Task: estimate the r²SCAN+rVV10 result for initially clean Al(111) after adsorption of 10.9 I atoms per nm² (0.83 nm² cell) (remark: a rebuilt layer, which a real surface needn't reach; from a provisional projection).
Answer: average ICOHP of the intact Al–Al back bonds before surface modification, for a lifted surface Al that binds 1 added I -2.21 eV and mean ICOHP of unbroken backbonds to Al after surface modification (lifted surface Al bound to 1 of the added I atoms) -3.14 eV

Q: What does r²SCAN+rVV10 give for initially bare α-Al2O3(0001), after adsorbing 10.2 HBr per nm² (1.37 nm² cell) (remark: a rebuilt layer, which a real surface needn't reach; from a provisional projection)?
A: The mean ICOHP of the intact O–Al back bonds before modification, for surface O bonded to 1 H of the added atoms is -5.27 eV and the mean ICOHP of the intact O–Al back bonds after modification, for surface O bonded to 1 added H is -4.26 eV.

Task: estimate the r²SCAN+rVV10 result for initially unpassivated RuAl(110) with hydrogen adsorbed to an areal density of 8.0 atoms/nm² (1.00 nm² cell) (remark: from a provisional projection; r2SCAN+rVV10's magnetism here may be an artefact).
Answer: mean ICOHP of the intact Ru–Al back bonds before modification, for surface Ru bonded to 2 H of the added atoms -1.94 eV and mean ICOHP of the intact Ru–Al back bonds after modification, for surface Ru bonded to 2 added H -1.77 eV